Relaxed structures from a DFT study of Mo((CH3)3CN)2(N(CH3)2)2 adsorbed on Si-terminated tetragonal MoSi2(112) precovered with 2.4 N(CH3)2 per nm²

They can include metastable forms and reference structures, such as a clean host or a free molecule. Learned potentials proposed many of the starting structures, and made any amorphous part.

A slab (C20H54Mo33N8Si80), relaxed in rev-vdW-DF2 with the first 64 atoms held:
195
Lattice="12.8556 0 0 -0.0108 12.8556 0 0 0 30" pbc="T T F"
Si 0.033 0.033 6
Si 6.461 0.033 6
Si 3.244 3.247 6
Si 9.672 3.247 6
Si 0.028 6.461 6
Si 6.456 6.461 6
Si 3.239 9.675 6
Si 9.667 9.675 6
Si 4.03 0.817 6.673
Si 10.458 0.817 6.673
Si 0.814 4.031 6.673
Si 7.242 4.031 6.673
Si 4.025 7.245 6.673
Si 10.453 7.245 6.673
Si 0.808 10.459 6.673
Si 7.236 10.459 6.673
Mo 1.63 1.631 7.321
Mo 8.058 1.631 7.321
Mo 4.841 4.845 7.321
Mo 11.269 4.845 7.321
Mo 1.624 8.059 7.321
Mo 8.052 8.059 7.321
Mo 4.836 11.273 7.321
Mo 11.263 11.273 7.321
Si 5.657 2.445 7.968
Si 12.085 2.445 7.968
Si 2.44 5.659 7.968
Si 8.868 5.659 7.968
Si 5.652 8.873 7.968
Si 12.079 8.873 7.968
Si 2.435 12.087 7.968
Si 8.863 12.087 7.968
Si 0.015 0.015 8.641
Si 6.443 0.015 8.641
Si 3.226 3.229 8.641
Si 9.654 3.229 8.641
Si 0.01 6.443 8.641
Si 6.438 6.443 8.641
Si 3.221 9.657 8.641
Si 9.649 9.657 8.641
Mo 4.042 0.829 9.289
Mo 10.47 0.829 9.289
Mo 0.826 4.043 9.289
Mo 7.253 4.043 9.289
Mo 4.037 7.257 9.289
Mo 10.465 7.257 9.289
Mo 0.82 10.471 9.289
Mo 7.248 10.471 9.289
Si 1.642 1.643 9.937
Si 8.069 1.643 9.937
Si 4.853 4.857 9.937
Si 11.281 4.857 9.937
Si 1.636 8.071 9.937
Si 8.064 8.071 9.937
Si 4.847 11.285 9.937
Si 11.275 11.285 9.937
Si 5.639 2.427 10.609
Si 12.066 2.427 10.609
Si 2.422 5.641 10.609
Si 8.85 5.641 10.609
Si 5.633 8.855 10.609
Si 12.061 8.855 10.609
Si 2.417 12.069 10.609
Si 8.845 12.069 10.609
Mo 0.022 0.014 11.25
Mo 6.449 0.019 11.239
Mo 3.232 3.233 11.251
Mo 9.655 3.227 11.252
Mo 0.009 6.443 11.279
Mo 6.436 6.451 11.254
Mo 3.217 9.649 11.308
Mo 9.659 9.659 11.255
Si 4.035 0.815 11.824
Si 4.023 7.231 11.842
Si 0.796 10.459 11.848
Si 7.226 10.466 11.837
Si 10.446 0.814 11.855
Si 0.793 4.038 11.881
Si 7.242 4.023 11.858
Si 10.454 7.241 11.878
Si 1.628 1.628 12.71
Si 4.859 4.854 12.747
Si 1.605 8.031 12.677
Si 8.079 8.045 12.731
Si 4.86 11.278 12.725
Si 11.273 11.284 12.747
Si 8.077 1.641 12.768
Si 11.277 4.837 12.78
Mo 12.048 2.395 13.139
Mo 2.418 5.637 13.142
Mo 8.834 5.623 13.133
Mo 8.834 12.049 13.143
Mo 5.625 2.415 13.155
Mo 5.619 8.838 13.17
Mo 12.074 8.855 13.158
Mo 2.407 12.057 13.154
Si 0.034 0.023 13.823
Si 6.497 0.008 13.824
Si 9.71 3.241 13.845
Si 3.282 3.264 13.815
Si 6.486 6.44 13.831
Si 9.75 9.652 13.85
Si 0.063 6.439 13.899
Si 3.278 9.69 13.916
Si 4.075 0.712 14.252
Si 7.355 10.26 14.274
Si 4.037 7.15 14.39
Si 0.832 10.412 14.415
Si 10.455 0.663 14.478
Si 0.972 3.657 14.497
Si 7.276 3.884 14.483
Si 10.508 7.055 14.494
H 8.165 7.542 15.91
N 10.419 0.576 16.225
N 7.267 3.856 16.234
N 10.214 7.188 16.232
H 5.495 2.733 16.336
N 0.975 3.534 16.256
N 3.98 7.256 16.291
N 1.042 10.533 16.309
H 5.66 11.872 16.277
H 2.33 12.226 16.331
H 8.706 12.199 16.272
H 2.736 2.397 16.426
H 11.968 4.497 16.4
H 9.072 4.925 16.446
H 3.942 5.136 16.443
H 2.334 5.902 16.379
H 12.092 1.818 16.482
H 5.873 8.195 16.462
H 12.249 9.216 16.508
H 0.6 12.601 16.538
H 11.833 10.947 16.587
H 5.898 6.415 16.664
C 8.93 7.684 16.688
Mo 2.745 9.096 16.734
C 3.349 6.003 16.784
C 1.4 11.887 16.801
H 12.206 7.026 16.893
C 5.336 7.341 16.892
H 8.979 8.77 16.93
C 12.576 10.186 16.894
H 4.381 0.001 17.023
C 6.287 3.111 16.998
C -0.003 4.274 17.021
C 8.369 4.33 17.048
C 9.345 12.773 16.959
C 11.287 1.361 17.075
C 1.992 2.898 17.064
C 5.245 12.222 17.234
C 11.187 7.118 17.294
H 0.406 5.233 17.39
N 3.959 10.175 17.36
H 8.719 0.654 17.494
H 6.752 2.244 17.513
H 8.924 3.482 17.502
H 6.665 9.93 17.547
H 10.727 2.172 17.584
H 8.6 7.151 17.6
H 1.54 2.128 17.727
H 2.529 3.615 17.72
H 9.76 12.079 17.719
H 6.003 12.838 17.742
H 5.825 3.749 17.78
H 11.739 0.73 17.868
H 12.514 3.697 17.903
H 7.998 4.961 17.88
H 3.317 6.013 17.883
H 11.15 8.023 17.935
H 1.506 11.861 17.898
H 10.997 6.247 17.957
H 5.258 7.454 17.984
H 12.641 10.158 17.99
N 1.937 8.309 18.107
C 4.864 11.027 18.116
C 6.143 10.244 18.462
H 6.817 10.902 19.032
H 5.924 9.357 19.073
H 3.27 12.086 19.169
H 1.42 5.891 19.289
H 12.8 6.889 19.332
C 4.19 11.534 19.402
C 1.796 8.032 19.529
C 0.95 6.769 19.755
H 3.668 6.921 19.751
H 0.066 9.327 19.858
H 4.877 12.219 19.921
H 3.839 8.68 19.959
H 1.638 10.165 19.997
H 3.945 10.711 20.086
C 3.187 7.821 20.158
C 1.102 9.229 20.208
H 0.851 6.574 20.834
H 3.09 7.693 21.247
H 1.08 9.073 21.297

A slab (C20H54Mo33N8Si80), relaxed in rev-vdW-DF2 with the first 64 atoms held:
195
Lattice="12.8556 0 0 -0.0108 12.8556 0 0 0 30" pbc="T T F"
Si 0.033 0.033 6
Si 6.461 0.033 6
Si 3.244 3.247 6
Si 9.672 3.247 6
Si 0.028 6.461 6
Si 6.456 6.461 6
Si 3.239 9.675 6
Si 9.667 9.675 6
Si 4.03 0.817 6.673
Si 10.458 0.817 6.673
Si 0.814 4.031 6.673
Si 7.242 4.031 6.673
Si 4.025 7.245 6.673
Si 10.453 7.245 6.673
Si 0.808 10.459 6.673
Si 7.236 10.459 6.673
Mo 1.63 1.631 7.321
Mo 8.058 1.631 7.321
Mo 4.841 4.845 7.321
Mo 11.269 4.845 7.321
Mo 1.624 8.059 7.321
Mo 8.052 8.059 7.321
Mo 4.836 11.273 7.321
Mo 11.263 11.273 7.321
Si 5.657 2.445 7.968
Si 12.085 2.445 7.968
Si 2.44 5.659 7.968
Si 8.868 5.659 7.968
Si 5.652 8.873 7.968
Si 12.079 8.873 7.968
Si 2.435 12.087 7.968
Si 8.863 12.087 7.968
Si 0.015 0.015 8.641
Si 6.443 0.015 8.641
Si 3.226 3.229 8.641
Si 9.654 3.229 8.641
Si 0.01 6.443 8.641
Si 6.438 6.443 8.641
Si 3.221 9.657 8.641
Si 9.649 9.657 8.641
Mo 4.042 0.829 9.289
Mo 10.47 0.829 9.289
Mo 0.826 4.043 9.289
Mo 7.253 4.043 9.289
Mo 4.037 7.257 9.289
Mo 10.465 7.257 9.289
Mo 0.82 10.471 9.289
Mo 7.248 10.471 9.289
Si 1.642 1.643 9.937
Si 8.069 1.643 9.937
Si 4.853 4.857 9.937
Si 11.281 4.857 9.937
Si 1.636 8.071 9.937
Si 8.064 8.071 9.937
Si 4.847 11.285 9.937
Si 11.275 11.285 9.937
Si 5.639 2.427 10.609
Si 12.066 2.427 10.609
Si 2.422 5.641 10.609
Si 8.85 5.641 10.609
Si 5.633 8.855 10.609
Si 12.061 8.855 10.609
Si 2.417 12.069 10.609
Si 8.845 12.069 10.609
Mo 3.226 3.23 11.245
Mo 9.657 9.66 11.249
Mo 0.019 0.015 11.254
Mo 6.444 0.011 11.258
Mo 9.651 3.234 11.262
Mo 0.011 6.452 11.255
Mo 6.442 6.457 11.276
Mo 3.229 9.664 11.257
Si 4.024 0.822 11.83
Si 4.039 7.221 11.835
Si 0.816 10.444 11.826
Si 7.237 10.44 11.845
Si 10.455 0.819 11.868
Si 0.797 4.031 11.867
Si 7.235 4.033 11.867
Si 10.443 7.239 11.865
Si 1.621 1.645 12.693
Si 8.048 1.644 12.74
Si 1.613 8.062 12.712
Si 4.841 11.274 12.694
Si 11.245 11.302 12.721
Si 11.275 4.845 12.774
Si 4.858 4.868 12.811
Si 8.061 8.065 12.793
Mo 5.616 2.411 13.147
Mo 12.055 2.42 13.14
Mo 2.413 5.633 13.117
Mo 8.829 12.059 13.14
Mo 8.847 5.63 13.17
Mo 5.603 8.847 13.235
Mo 12.041 8.83 13.171
Mo 2.399 12.061 13.154
Si 6.47 0.026 13.847
Si 9.666 3.25 13.845
Si 3.224 3.269 13.806
Si 0.058 6.424 13.834
Si 9.661 9.687 13.814
Si 3.211 9.75 13.843
Si 0.014 0.119 13.853
Si 6.463 6.474 13.885
Si 0.552 10.592 14.246
Si 4.021 0.77 14.271
Si 3.724 7.42 14.331
Si 7.111 10.471 14.395
Si 10.267 0.846 14.473
Si 0.862 3.908 14.507
Si 7.173 4.008 14.483
Si 10.46 7.137 14.503
H 10.298 11.474 16.135
N 10.521 0.708 16.213
H 5.024 3.456 16.228
N 7.109 3.796 16.241
N 10.615 7.258 16.248
N 3.736 7.51 16.209
H 8.057 8.404 16.189
H 12.215 8.622 16.206
N 0.988 3.957 16.274
H 3.529 5.404 16.315
H 1.966 8.689 16.283
N 7.079 10.287 16.279
H 2.534 2.529 16.377
H 1.707 6.926 16.42
H 1.942 12.106 16.368
H 11.125 2.707 16.453
H 12.266 5.331 16.478
H 5.217 5.992 16.453
H 9.147 9.792 16.456
H 9.188 3.869 16.563
H 8.922 6.075 16.623
Mo 5.152 9.196 16.576
C 4.175 6.195 16.737
C 2.364 7.762 16.717
C 8.161 9.37 16.705
H 6.396 12.244 16.697
C 5.909 3.234 16.84
H 8.163 12.042 16.811
H 11.859 12.026 16.791
C 10.769 12.244 16.763
H 12.352 1.508 16.922
C 11.264 1.727 16.927
H 5.976 2.129 16.939
C 11.569 8.108 16.933
N 4.085 10.546 16.94
H 4.188 0.347 16.96
C 1.879 3.114 17.041
C 8.282 3.469 17.034
C 7.192 11.564 17.021
H 8.409 2.371 17.136
C 0.085 4.724 17.102
C 9.767 6.528 17.163
H 1.394 10.646 17.24
C 1.924 11.605 17.346
H 11.053 8.882 17.541
H 12.207 7.521 17.623
H 1.32 2.394 17.676
H 2.522 3.716 17.719
H 10.316 5.725 17.696
H 12.32 4.078 17.756
H 0.645 5.41 17.773
H 4.087 6.189 17.832
H 2.38 7.841 17.817
H 8.098 9.212 17.789
H 10.382 12.159 17.798
H 5.754 3.65 17.855
H 9.37 7.209 17.939
C 3.352 11.398 17.873
H 10.928 1.787 17.981
C 4.047 12.768 17.964
H 8.2 3.902 18.05
N 5.65 8.454 18.098
H 7.098 11.377 18.104
H 1.362 12.233 18.055
H 5.029 12.688 18.45
H 7.54 6.645 18.528
H 3.431 0.596 18.557
H 6.021 5.771 18.799
C 6.693 6.535 19.212
H 2.779 9.794 19.229
C 3.302 10.76 19.264
C 5.961 7.878 19.394
H 4.318 10.6 19.649
H 3.95 7.036 19.657
H 7.859 8.939 19.725
H 2.764 11.423 19.959
H 7.066 6.175 20.184
C 4.677 7.64 20.216
C 6.861 8.856 20.178
H 6.41 9.858 20.216
H 4.2 8.583 20.502
H 4.939 7.092 21.134
H 6.987 8.49 21.207

A slab (C20H54Mo33N8Si80), relaxed in rev-vdW-DF2 with the first 64 atoms held:
195
Lattice="12.8556 0 0 -0.0108 12.8556 0 0 0 30" pbc="T T F"
Si 0.033 0.033 6
Si 6.461 0.033 6
Si 3.244 3.247 6
Si 9.672 3.247 6
Si 0.028 6.461 6
Si 6.456 6.461 6
Si 3.239 9.675 6
Si 9.667 9.675 6
Si 4.03 0.817 6.673
Si 10.458 0.817 6.673
Si 0.814 4.031 6.673
Si 7.242 4.031 6.673
Si 4.025 7.245 6.673
Si 10.453 7.245 6.673
Si 0.808 10.459 6.673
Si 7.236 10.459 6.673
Mo 1.63 1.631 7.321
Mo 8.058 1.631 7.321
Mo 4.841 4.845 7.321
Mo 11.269 4.845 7.321
Mo 1.624 8.059 7.321
Mo 8.052 8.059 7.321
Mo 4.836 11.273 7.321
Mo 11.263 11.273 7.321
Si 5.657 2.445 7.968
Si 12.085 2.445 7.968
Si 2.44 5.659 7.968
Si 8.868 5.659 7.968
Si 5.652 8.873 7.968
Si 12.079 8.873 7.968
Si 2.435 12.087 7.968
Si 8.863 12.087 7.968
Si 0.015 0.015 8.641
Si 6.443 0.015 8.641
Si 3.226 3.229 8.641
Si 9.654 3.229 8.641
Si 0.01 6.443 8.641
Si 6.438 6.443 8.641
Si 3.221 9.657 8.641
Si 9.649 9.657 8.641
Mo 4.042 0.829 9.289
Mo 10.47 0.829 9.289
Mo 0.826 4.043 9.289
Mo 7.253 4.043 9.289
Mo 4.037 7.257 9.289
Mo 10.465 7.257 9.289
Mo 0.82 10.471 9.289
Mo 7.248 10.471 9.289
Si 1.642 1.643 9.937
Si 8.069 1.643 9.937
Si 4.853 4.857 9.937
Si 11.281 4.857 9.937
Si 1.636 8.071 9.937
Si 8.064 8.071 9.937
Si 4.847 11.285 9.937
Si 11.275 11.285 9.937
Si 5.639 2.427 10.609
Si 12.066 2.427 10.609
Si 2.422 5.641 10.609
Si 8.85 5.641 10.609
Si 5.633 8.855 10.609
Si 12.061 8.855 10.609
Si 2.417 12.069 10.609
Si 8.845 12.069 10.609
Mo 9.657 3.224 11.239
Mo 6.434 6.446 11.239
Mo 0.022 6.455 11.224
Mo 9.661 9.669 11.231
Mo 0.014 0.016 11.264
Mo 6.445 0.013 11.254
Mo 3.228 3.227 11.261
Mo 3.22 9.654 11.261
Si 7.239 4.024 11.85
Si 0.783 4.063 11.82
Si 7.258 10.44 11.813
Si 4.017 0.814 11.878
Si 10.458 0.807 11.857
Si 4.016 7.239 11.855
Si 10.454 7.235 11.859
Si 0.789 10.449 11.875
Si 1.637 1.599 12.731
Si 1.585 8.021 12.738
Si 4.814 11.269 12.717
Si 8.088 1.651 12.764
Si 4.856 4.867 12.77
Si 8.134 8.112 12.821
Si 11.24 11.232 12.763
Si 11.339 4.925 12.855
Mo 5.647 2.421 13.134
Mo 12.058 2.412 13.149
Mo 8.83 5.623 13.147
Mo 12.02 8.807 13.136
Mo 2.411 5.629 13.169
Mo 5.612 8.843 13.153
Mo 2.399 12.044 13.153
Mo 8.829 12.052 13.177
Si 6.467 0.065 13.817
Si 9.708 3.29 13.807
Si 6.502 6.489 13.803
Si 3.203 9.644 13.829
Si 0.022 12.847 13.842
Si 3.335 3.195 13.853
Si 0.07 6.499 14.094
Si 9.732 9.686 14.095
Si 0.941 3.842 14.212
Si 7.179 10.437 14.209
Si 10.438 7.189 14.367
Si 4.134 0.57 14.498
Si 10.412 0.823 14.476
Si 7.188 3.97 14.466
Si 4.058 7.155 14.479
Si 0.717 10.191 14.52
H 11.135 5.225 16.116
N 12.779 6.582 16.064
N 9.85 9.547 16.058
N 10.411 1.049 16.221
N 7.182 4.017 16.21
N 4.284 7.185 16.225
H 8.466 7.933 16.157
N 0.357 9.866 16.241
H 10.821 11.422 16.249
N 4.173 0.624 16.256
H 8.364 0.563 16.338
H 2.247 1.468 16.35
H 12.342 1.886 16.344
H 5.678 2.565 16.34
Mo 11.735 8.471 16.325
H 5.166 9.1 16.313
H 2.767 11.321 16.263
H 12.741 4.497 16.418
H 3.798 5.133 16.382
H 8.675 5.489 16.351
H 1.812 7.523 16.358
H 1.788 5.752 16.54
H 7.769 9.556 16.451
H 6.143 12.8 16.487
C 12.107 5.388 16.601
C 8.654 8.909 16.626
H 9.074 11.428 16.576
H 0.53 12.535 16.633
C 1.228 6.68 16.74
C 10.007 10.856 16.71
C 9.144 1.068 16.928
C 11.396 1.864 16.904
C 5.123 8.165 16.889
H 2.95 9.652 16.875
C 3.13 1.313 16.991
H 11.041 2.91 17.016
C 6.326 3.158 17.001
C 8.05 4.856 17.001
C 4.273 5.936 16.967
H 6.162 7.788 17.006
C 5.229 0.065 17.076
H 8.816 2.11 17.092
C 2.544 10.648 17.103
H 5.308 5.622 17.185
H 3.469 2.31 17.348
C 1.044 10.552 17.391
H 4.955 11.924 17.482
H 6.918 2.467 17.63
H 8.72 4.25 17.644
C 0.441 11.951 17.561
H 5.686 3.743 17.689
H 7.464 5.516 17.672
H 11.967 5.494 17.687
H 8.772 8.785 17.711
H 1.087 6.781 17.829
H 10.198 10.732 17.79
H 12.234 11.89 17.831
H 9.224 0.577 17.919
H 2.811 0.731 17.872
H 5.459 0.725 17.931
H 11.591 1.466 17.919
H 3.742 6.043 17.934
H 4.732 8.385 17.902
N 11.306 8.068 17.994
H 3.061 11.033 17.996
H 0.966 12.492 18.363
H 8.91 6.973 18.724
H 1.32 8.796 18.651
C 0.892 9.805 18.713
H 10.156 5.707 18.765
H 12.697 9.727 19.002
C 9.789 6.61 19.27
C 10.886 7.686 19.339
H 1.429 10.358 19.499
H 12.508 6.237 19.622
H 9.44 9.319 19.592
C 12.082 7.114 20.129
C 10.332 8.914 20.09
H 11.079 9.715 20.168
H 9.475 6.333 20.288
H 0.018 7.86 20.264
H 11.734 6.794 21.122
H 10.043 8.615 21.109

A slab (C20H54Mo33N8Si80), relaxed in rev-vdW-DF2 with the first 64 atoms held:
195
Lattice="12.8556 0 0 -0.0108 12.8556 0 0 0 30" pbc="T T F"
Si 0.033 0.033 6
Si 6.461 0.033 6
Si 3.244 3.247 6
Si 9.672 3.247 6
Si 0.028 6.461 6
Si 6.456 6.461 6
Si 3.239 9.675 6
Si 9.667 9.675 6
Si 4.03 0.817 6.673
Si 10.458 0.817 6.673
Si 0.814 4.031 6.673
Si 7.242 4.031 6.673
Si 4.025 7.245 6.673
Si 10.453 7.245 6.673
Si 0.808 10.459 6.673
Si 7.236 10.459 6.673
Mo 1.63 1.631 7.321
Mo 8.058 1.631 7.321
Mo 4.841 4.845 7.321
Mo 11.269 4.845 7.321
Mo 1.624 8.059 7.321
Mo 8.052 8.059 7.321
Mo 4.836 11.273 7.321
Mo 11.263 11.273 7.321
Si 5.657 2.445 7.968
Si 12.085 2.445 7.968
Si 2.44 5.659 7.968
Si 8.868 5.659 7.968
Si 5.652 8.873 7.968
Si 12.079 8.873 7.968
Si 2.435 12.087 7.968
Si 8.863 12.087 7.968
Si 0.015 0.015 8.641
Si 6.443 0.015 8.641
Si 3.226 3.229 8.641
Si 9.654 3.229 8.641
Si 0.01 6.443 8.641
Si 6.438 6.443 8.641
Si 3.221 9.657 8.641
Si 9.649 9.657 8.641
Mo 4.042 0.829 9.289
Mo 10.47 0.829 9.289
Mo 0.826 4.043 9.289
Mo 7.253 4.043 9.289
Mo 4.037 7.257 9.289
Mo 10.465 7.257 9.289
Mo 0.82 10.471 9.289
Mo 7.248 10.471 9.289
Si 1.642 1.643 9.937
Si 8.069 1.643 9.937
Si 4.853 4.857 9.937
Si 11.281 4.857 9.937
Si 1.636 8.071 9.937
Si 8.064 8.071 9.937
Si 4.847 11.285 9.937
Si 11.275 11.285 9.937
Si 5.639 2.427 10.609
Si 12.066 2.427 10.609
Si 2.422 5.641 10.609
Si 8.85 5.641 10.609
Si 5.633 8.855 10.609
Si 12.061 8.855 10.609
Si 2.417 12.069 10.609
Si 8.845 12.069 10.609
Mo 3.234 3.23 11.249
Mo 9.663 3.229 11.25
Mo 6.443 6.444 11.245
Mo 0.017 0.021 11.256
Mo 6.449 0.022 11.253
Mo 0.01 6.45 11.254
Mo 3.223 9.658 11.259
Mo 9.655 9.661 11.258
Si 10.45 0.814 11.844
Si 0.801 4.026 11.838
Si 7.233 4.022 11.84
Si 0.798 10.457 11.846
Si 4.026 0.809 11.858
Si 4.022 7.246 11.863
Si 10.445 7.243 11.859
Si 7.222 10.457 11.87
Si 8.062 1.632 12.734
Si 11.269 4.841 12.749
Si 4.84 4.855 12.732
Si 1.638 8.047 12.742
Si 11.272 11.267 12.732
Si 1.652 1.623 12.753
Si 8.069 8.055 12.762
Si 4.859 11.274 12.787
Mo 8.835 5.62 13.147
Mo 5.628 8.831 13.147
Mo 5.615 2.407 13.166
Mo 12.048 2.405 13.169
Mo 2.407 5.629 13.151
Mo 12.04 8.833 13.172
Mo 2.41 12.052 13.156
Mo 8.827 12.053 13.155
Si 6.489 0.01 13.84
Si 3.283 3.23 13.844
Si 9.674 3.228 13.844
Si 0.031 6.433 13.835
Si 6.472 6.461 13.823
Si 9.683 9.649 13.84
Si 0.064 0.007 13.857
Si 3.304 9.648 13.862
Si 10.474 0.677 14.307
Si 0.887 3.886 14.29
Si 7.216 3.97 14.291
Si 0.88 10.295 14.291
Si 4.074 0.648 14.492
Si 10.491 7.043 14.489
Si 4.085 7.068 14.488
Si 7.313 10.223 14.501
N 4.036 0.77 16.223
N 4.105 6.96 16.225
N 10.418 7.138 16.225
N 7.283 10.433 16.234
H 2.108 6.299 16.316
H 8.464 6.357 16.325
H 5.219 10.006 16.347
H 5.7 2.057 16.356
H 9.302 11.021 16.421
H 2.374 12.336 16.403
H 6.085 7.647 16.47
H 12.335 7.99 16.46
H 11.635 3.093 16.776
H 9.18 3.862 16.886
C 9.141 6.992 16.914
C 5.999 10.537 16.915
C 2.989 0.16 17.021
C 4.884 1.671 16.984
C 2.982 6.417 16.971
C 5.291 7.146 17.043
C 11.381 7.904 16.999
C 8.344 11.126 16.951
H 5.685 11.596 17.015
H 11.113 1.415 17.085
H 8.648 7.976 17.063
H 8.136 12.212 17.053
H 8.692 2.164 17.158
H 11.013 8.93 17.2
H 4.308 2.539 17.367
H 3.222 5.424 17.404
H 5.683 6.174 17.407
H 0.376 10.892 17.447
H 2.315 0.926 17.454
H 11.476 11.208 17.526
C 11.409 2.36 17.567
H 12.627 12.567 17.594
C 9.003 3.096 17.657
H 2.708 7.091 17.805
H 5.325 1.148 17.853
H 9.288 6.526 17.904
H 5.061 7.768 17.928
H 6.062 10.099 17.928
C 12.457 11.528 17.908
H 3.413 12.438 17.861
H 11.566 7.414 17.972
H 8.459 10.709 17.967
H 12.324 2.176 18.154
H 8.182 3.436 18.308
H 10.976 4.925 18.392
C 10.284 2.863 18.479
C 10.722 4.174 19.157
H 0.309 9.324 19.42
C 12.503 11.41 19.442
H 6.595 12.377 19.438
N 9.993 1.89 19.505
H 11.394 9.535 19.537
H 1.828 11.419 19.558
H 1.087 0.182 19.691
H 7.29 1.133 19.817
H 11.607 3.998 19.787
H 9.916 4.572 19.793
C 12.364 9.936 19.865
C 0.975 11.979 19.974
N 11.414 12.148 20.03
C 7.151 0.115 20.201
H 7.737 10.378 20.192
Mo 10.175 0.446 20.506
N 8.421 12.361 20.506
C 8.285 10.983 20.944
H 12.422 9.846 20.96
H 6.501 0.166 21.099
H 9.271 10.526 21.101
H 1.011 11.908 21.07
H 7.716 10.915 21.893
H 9.764 2.97 22.083
N 10.673 1.084 22.31
C 10.325 2.395 22.829
H 11.725 12.198 22.835
H 11.236 2.966 23.102
C 11.459 0.315 23.258
H 12.389 0.856 23.531
H 9.704 2.311 23.743
H 10.895 0.138 24.195

A slab (C20H54Mo33N8Si80), relaxed in rev-vdW-DF2 with the first 64 atoms held:
195
Lattice="12.8556 0 0 -0.0108 12.8556 0 0 0 30" pbc="T T F"
Si 0.033 0.033 6
Si 6.461 0.033 6
Si 3.244 3.247 6
Si 9.672 3.247 6
Si 0.028 6.461 6
Si 6.456 6.461 6
Si 3.239 9.675 6
Si 9.667 9.675 6
Si 4.03 0.817 6.673
Si 10.458 0.817 6.673
Si 0.814 4.031 6.673
Si 7.242 4.031 6.673
Si 4.025 7.245 6.673
Si 10.453 7.245 6.673
Si 0.808 10.459 6.673
Si 7.236 10.459 6.673
Mo 1.63 1.631 7.321
Mo 8.058 1.631 7.321
Mo 4.841 4.845 7.321
Mo 11.269 4.845 7.321
Mo 1.624 8.059 7.321
Mo 8.052 8.059 7.321
Mo 4.836 11.273 7.321
Mo 11.263 11.273 7.321
Si 5.657 2.445 7.968
Si 12.085 2.445 7.968
Si 2.44 5.659 7.968
Si 8.868 5.659 7.968
Si 5.652 8.873 7.968
Si 12.079 8.873 7.968
Si 2.435 12.087 7.968
Si 8.863 12.087 7.968
Si 0.015 0.015 8.641
Si 6.443 0.015 8.641
Si 3.226 3.229 8.641
Si 9.654 3.229 8.641
Si 0.01 6.443 8.641
Si 6.438 6.443 8.641
Si 3.221 9.657 8.641
Si 9.649 9.657 8.641
Mo 4.042 0.829 9.289
Mo 10.47 0.829 9.289
Mo 0.826 4.043 9.289
Mo 7.253 4.043 9.289
Mo 4.037 7.257 9.289
Mo 10.465 7.257 9.289
Mo 0.82 10.471 9.289
Mo 7.248 10.471 9.289
Si 1.642 1.643 9.937
Si 8.069 1.643 9.937
Si 4.853 4.857 9.937
Si 11.281 4.857 9.937
Si 1.636 8.071 9.937
Si 8.064 8.071 9.937
Si 4.847 11.285 9.937
Si 11.275 11.285 9.937
Si 5.639 2.427 10.609
Si 12.066 2.427 10.609
Si 2.422 5.641 10.609
Si 8.85 5.641 10.609
Si 5.633 8.855 10.609
Si 12.061 8.855 10.609
Si 2.417 12.069 10.609
Si 8.845 12.069 10.609
Mo 0.02 0.014 11.248
Mo 6.453 0.012 11.247
Mo 3.229 3.226 11.23
Mo 0.007 6.452 11.25
Mo 9.649 3.234 11.261
Mo 6.439 6.46 11.281
Mo 3.232 9.665 11.258
Mo 9.654 9.659 11.266
Si 4.021 0.82 11.827
Si 4.038 7.22 11.832
Si 0.817 10.44 11.826
Si 10.458 0.811 11.876
Si 0.794 4.028 11.858
Si 7.234 4.029 11.866
Si 10.445 7.233 11.873
Si 7.231 10.455 11.885
Si 1.633 1.641 12.69
Si 8.039 1.639 12.729
Si 1.614 8.061 12.718
Si 4.861 11.277 12.703
Si 11.243 11.298 12.729
Si 11.28 4.846 12.789
Si 4.856 4.872 12.805
Si 8.056 8.059 12.778
Mo 5.617 2.409 13.13
Mo 12.063 2.419 13.125
Mo 2.408 5.618 13.093
Mo 8.843 5.629 13.174
Mo 12.039 8.823 13.179
Mo 2.396 12.06 13.15
Mo 8.835 12.061 13.162
Mo 5.594 8.849 13.253
Si 6.499 0 13.843
Si 0.022 0.123 13.839
Si 3.262 3.253 13.779
Si 9.657 3.264 13.832
Si 0.071 6.41 13.832
Si 9.67 9.661 13.844
Si 6.46 6.476 13.89
Si 3.213 9.759 13.854
Si 0.531 10.602 14.241
Si 4.124 0.668 14.264
Si 3.668 7.417 14.309
Si 10.263 0.928 14.478
Si 0.953 3.808 14.487
Si 7.12 4.03 14.48
Si 10.484 7.104 14.528
Si 7.255 10.272 14.556
N 3.622 7.433 16.141
N 10.639 0.931 16.196
H 2.33 2.032 16.227
H 4.907 3.478 16.152
N 1.122 3.763 16.249
N 7 3.76 16.225
H 3.226 5.349 16.242
H 1.979 8.772 16.239
H 10.809 11.693 16.196
H 8.408 12.469 16.233
H 10.97 3.012 16.335
H 4.954 5.791 16.329
H 1.54 7.046 16.301
N 10.696 7.146 16.269
H 12.172 8.646 16.27
Mo 5.238 9.144 16.325
N 6.971 10.15 16.285
H 2.093 11.855 16.306
H 9.663 10.143 16.453
H 9.067 3.728 16.589
H 12.686 5.373 16.571
H 9.166 5.767 16.61
C 3.946 6.083 16.649
C 2.279 7.795 16.633
H 7.587 7.467 16.667
H 12.277 12.566 16.704
C 5.765 3.248 16.796
C 11.166 12.565 16.757
H 4.38 0.024 16.877
H 12.3 2.004 16.926
H 5.798 2.145 16.922
C 11.199 2.083 16.873
C 1.938 2.781 16.933
C 11.681 7.953 16.968
C 8.135 3.398 17.054
C 0.44 4.662 17.147
C 10.031 6.193 17.132
N 4.145 10.232 17.146
H 6.904 12.704 17.141
H 8.199 2.3 17.194
C 7.901 12.241 17.178
H 1.423 10.533 17.311
C 2.017 11.459 17.328
H 10.695 5.362 17.438
H 12.457 7.323 17.444
C 9.143 10.042 17.415
C 7.776 10.73 17.4
H 2.799 3.253 17.453
H 6.828 6.088 17.502
C 7.056 7.17 17.583
H 9.016 8.97 17.605
H 1.352 2.239 17.705
H 3.887 6.061 17.746
H 2.279 7.829 17.737
H 5.591 3.695 17.796
H 12.627 4.12 17.846
H 1.156 5.239 17.77
N 5.858 7.957 17.767
H 11.206 8.543 17.772
H 10.883 12.454 17.821
H 10.803 2.158 17.905
C 3.414 11.224 17.919
H 1.484 12.196 17.949
C 4.175 12.561 17.913
H 8.474 12.708 17.995
H 8.059 3.867 18.056
H 9.686 6.683 18.06
H 9.78 10.466 18.206
H 3.571 0.478 18.401
H 7.734 7.305 18.449
H 5.132 12.49 18.445
C 7.161 10.502 18.791
H 6.093 10.739 18.812
C 5.242 7.721 19.055
H 4.224 8.121 19.086
H 7.294 9.468 19.128
H 5.208 6.639 19.283
H 2.666 9.785 19.386
C 3.261 10.71 19.365
H 7.677 11.156 19.511
H 4.235 10.518 19.833
H 5.829 8.199 19.866
H 2.733 11.47 19.961
